Calculated properties

bare W(110), ethanethiol adsorbed, 1.13 nm² cell
functional: r²SCAN+rVV10
shortest adsorbate–surface S–W distance (S of the adsorbate, W of the surface): 2.42 Å
net Bader charge of the adsorbed molecule: -0.20 e